Compound; Space group; Theory; Cell volume per atom [Å³/atom]
monoclinic Mn7CuPt2O12; C2; PBE+U; 13